Computed values

Formula  Symmetry  Functional  Valence-band spin splitting [meV]  Coefficient α of the SOC-induced valence-band spin splitting [eV Å]  Spin splitting Δ_CB [meV]  Spin-splitting strength α in the conduction band [eV Å]
monoclinic iron osmium telluride FeOsTe4  P2/m, monoclinic  r2SCAN + spin-orbit coupling  0.00  0.00  0.00  0.00